Calculated properties

Calculations on Sc₃Ga₄Ge₂ (P6̄2m, no. 189) with DFT (PBEsol) yield a lowest optical phonon at the zone centre (negative if imaginary) of 63.59 cm⁻¹.
Calculations on TiTaNi2Si2 (Amm2) with PET-OMat-S (machine-learned potential) yield a bulk modulus of 163 GPa.
With vdW-DF-cx, we obtain for neutral Ag on the Zn site (AgZn) in LaAg₂Zn (R3̄m, no. 166) (32-site supercell) a density of states within about 0.4 eV of the Fermi level of 0.660 states/eV per atom.
With DFT (r2SCAN), we obtain for a neutral missing O atom (VO) (site 1 of 5) in CoBiAsO₅ (P1̄, no. 2) (32-site supercell) a largest shift of a host atom of 0.216 Å.